First-principles data

We ran HSE06 hybrid DFT on the point defect Te(Sb) in gallium antimonide-I (remark: further charges may be stable) and found that its transition level ε(0/+) measured from the VBM is 0.87 eV and its transition level ε(0/+) measured down from the CBM is 0.00 eV.
When the point defect F(O) in orthorhombic Cs3IO5 (Cmcm, No. 63) (site 8g at 0.19 0.75 0.25, in equilibrium with the phases into which the crystal would decompose) is calculated with r2SCAN with HSE06 band edges, the formation energy with the Fermi level at midgap is 1.25 eV.
We ran r2SCAN+rVV10 on rhombohedral Tl2SrO2 (R-3m, No. 166) and found that its single-layer thickness (outermost atoms, center to center) is 5.92 Å, its relaxation strain of the exfoliated layer is -0.4 %, its bulk layer spacing d is 9.15 Å and its distance of closest approach between atoms of different layers is 3.87 Å.
We ran r2SCAN meta-GGA on the triclinic Mn4Al11(100) surface (P-1, No. 2) (terminated by a half layer of Al, with Al and 2 Al beneath) and found that its WF is 4.24 eV.